First-principles data

TiAl7 (space group Fm-3m), neutral Ti-on-Al antisite (next to 10 Al and 2 Ti), 32-atom cell, Ti-rich by DFT (LDA) (remark: doubtful: it includes the strain energy of another functional's geometry) => ΔE_f -1.01 eV
ScAs, (001) film, about 14 Å thick, with Y for the outermost Sc by DFT-PBEsol => average nearest-neighbor distance ⟨d_NN⟩ 2.700 Å, geometric thickness (center to center of the outermost atoms) 11.24 Å, distance from a substituted site to the nearest host atom in the film 2.711 Å
Hf2CoAu(010) slab (space group P2_1/m), 8.3 Å thick layer by DFT (LDA) => electron work function 4.34 eV
SnS2 (space group P4_2/nmc) by r2SCAN+D3(BJ) => elastic stiffness c44 12.48 GPa, polycrystalline Poisson's ratio ν (Hill average) 0.281